Simulation summary

Task: estimate the B3LYP-D4/C-PCM result for hydrolysis of the Hf–O bond in the HfO2 cluster model Hf(OH)3-OHf(OH)3 by H2O in aqueous solution (1 additional explicit water molecule(s), neat water, hydrolysis pathway) (remark: this method missed its lab check; the metal has fewer neighbors than in many solids, so may react far more easily than its film; the metal may hold too few waters; ωB97M-V's barriers on metals are below measured ones; forms with a further bridge, which can be much lower, were left out).
Answer: ΔG(lower → upper point) at T = 25 °C using the barrier-determining pair from ωB97M-V 43.7 kJ/mol

Task: estimate the r²SCAN+rVV10//rev-vdW-DF2 result for the reaction CH2C(O)CHC(CH)O* → CH2C(O)CHC(C)O* + H* on Rh(100) (remark: not checked against measurements).
Answer: Δ_rE for separately adsorbed species -0.04 eV

Task: estimate the r²SCAN with HSE06 band edges result for potassium substituting for dysprosium in bixbyite dysprosium(III) oxide (at the 8a Wyckoff position, CN = 6 (O), d_avg = 2.28 Å, growth conditions most favourable for incorporation, Δμ(K) = -1.84 eV, Δμ(Dy) = -7.83 eV, zero = pure element) (remark: the guest's 4f shell is frozen; not checked against measurements).
Answer: formation energy (charge -2, Fermi level at VBM) 6.29 eV and formation energy (E_F = E_g/2) 0.84 eV

Q: What does r²SCAN+rVV10 give for an isolated Ir adatom on Au(111) under 1.5% biaxial compressive strain (remark: not checked against measurements; functionals disagree on its spin)?
A: The lowest hopping diffusion barrier is 0.093 eV and the activation barrier for atomic exchange between the adatom and the surface layer is 0.636 eV.

Task: estimate the LC-ωPBE-D3(BJ)/SMD//B3LYP-D4 with no outer waters and a literature proton hydration energy result for the reaction [Ce(C3H2O4)2(H2O)4]⁻(aq) ⇌ [Ce(C3H2O4)2(OH)(H2O)2]²⁻(aq) + H2O + H⁺(aq) (ligand, in any protonation state: malonate) (remark: the same calculation in ωB97M-V/SMD missed its lab check; the method's mean absolute error on like measurements is 4.1 log units).
Answer: pKa value at 25 °C 14.2

Q: What does r²SCAN+rVV10 give for Na/In co-substituted wurtzite ZnO with cation-site fractions of 16.7% Na and 16.7% In (zero pressure, one Zn32Na8In8O48 SQS) (remark: this method missed its lab check; the gap is narrow, which makes responses unsure)?
A: The ε_∞,⊥ is 4.69 and the ion-clamped dielectric constant parallel to c is 4.82.

Task: estimate the DFT-r2SCAN result for an In atom (with a share of the trapped electrons; neighbours O at 2.10, 2.10 and 2.14 Å; nearest metal Ga at 2.54 Å; 4.96 Å from the defect) at interstitial H (charge -1; as a hydroxyl; nearest metals Ga at 2.4 Å, Ga at 2.4 Å, Ga at 2.5 Å, In at 2.6 Å and Ga at 3.1 Å) in amorphous In-Ga-O with In:Ga = 1:2 (remark: such values missed their lab check, which had only other elements; a learned potential made the glass; metals trap two of the electrons, and in HSE06 such forms are almost never as stable as charge +1; includes a lasting rearrangement of the glass).
Answer: ¹¹⁵In C_Q -315 MHz and EFG asymmetry parameter η 0.77

Q: What does harmonic transition-state theory on r²SCAN+rVV10//rev-vdW-DF2 give for the dissociation of adsorbed CH3OH into adsorbed CH3O and H on CH2CHCHCH2-precovered Ru(0001) (2.0 CH2CHCHCH2 per nm²) (1.02 nm² surface supercell) (remark: the same calculation in rev-vdW-DF2 missed its lab check on clean surfaces' barriers; any barrier to entering the layer is left out)?
A: The common logarithm of the reaction probability per surface collision from the gas phase at 300 °C, layer blocking not included is -1.0.

Q: What does HSE06 on r²SCAN+rVV10 geometries give for tetragonal (P42/nmc) Hf0.5Zr0.5O2:Sr with Sr at a cation-site fraction of 6.25% and compensating V_O at an O-site fraction of 3.12% (ε_xx = ε_yy = -2% referred to the polar phase's (111) plane, this phase's own lowest-energy orientation, one SQS realization, Hf15Zr15Sr2O62) (remark: the same calculation in r2SCAN+rVV10 missed its lab check; the tetragonal cell is distorted, and is tetragonal only on average)?
A: The energy relative to the polar orthorhombic Pca2_1 film is -39.5 meV per formula unit.

Q: What does DFT-r2SCAN give for an In atom (bonded to 6 O; 3.91 Å from the defect) at interstitial H (charge +1; as a hydroxyl; nearest metals Ga at 2.3 Å, In at 2.4 Å, Ga at 2.6 Å, In at 3.0 Å and In at 3.4 Å) in amorphous In-Ga-O with In:Ga = 2:1 (remark: not checked against measurements; a learned potential made the glass; without the cell's charged background, about 0.2 eV higher per unit of positive charge; with the core hole its sign may differ)?
A: The ΔE_B(In 1s, initial state) with respect to the pristine-film In average is -0.28 eV and the In 1s binding energy shift without final-state effects, relative to the same atom in the absence of the defect is 0.03 eV.

Task: estimate the optB88-vdW//rev-vdW-DF2 result for the reaction NiCp(NO)* → Ni(Cp)* + NO* on Al-terminated NiAl(100) (remark: the same calculation in rev-vdW-DF2 missed its lab check; it probably has a faster way to split; no saddle, as the path falls straight to the products; the top lies below the separated reactants or products).
Answer: apparent barrier along the proposed path, referenced to the gas-phase reactant -4.06 eV

Q: What does optB86b-vdW on r²SCAN geometries give for Ge on Nb's site in Nb2N [P-31m] (remark: not checked against measurements)?
A: The Ge impurity formation energy, referenced to bulk Ge and bulk Nb is 2.90 eV.

Task: estimate the HSE06 ΔSCF on r²SCAN+rVV10 geometries result for an O atom (bonded to H and O, and to Hf of the surface; donating an H bond to F, donating an H bond to O; one of 2 alike) of intact adsorbed H2O2 on fluorine-terminated m-HfO2(001) with a bridging F density of 7.6 nm⁻² (surface coverage 0.95 nm⁻²) (remark: not checked against measurements; one of several forms of this termination; the surface is metastable, as it has a lower form; less sure, as electrons probably drifted into a level that the hole pulls down).
Answer: O 1s BE shift (ref. O bound to H and O in H2O2 gas) -0.41 eV

Q: What does DD-PBE0 on r²SCAN geometries give for an additional tantalum atom in the amorphous Si3N4 matrix (+1 charge state, Fermi level at the middle of the gap, averaged over supercells using the most stable site in each) (remark: not checked against measurements; a learned potential made the glass; the guest binds to a flaw of the glass in some cells)?
A: The solution energy referenced to the isolated Ta atom is -6.39 eV.

Q: What does r²SCAN + defect scattering theory give for interstitial C next to a vacancy of Al in Al3Li [Pm-3m] (in a hole beside the vacant site) (remark: not checked against measurements)?
A: The residual resistivity per atomic percent in the dilute limit is 11.8 μΩ cm per at.%.

Task: estimate the r²SCAN-D4//ωB97X-D3(BJ) result for gaseous MoCl5(hmds) (name: (bis(trimethylsilyl)amido)pentachloromolybdenum) (remark: not checked against measurements).
Answer: ionisation energy (vertical) 8.82 eV, vertical first electron affinity 3.24 eV, adiabatic electron affinity (EA_a) 3.96 eV and vertical photodetachment energy of the anion 3.91 eV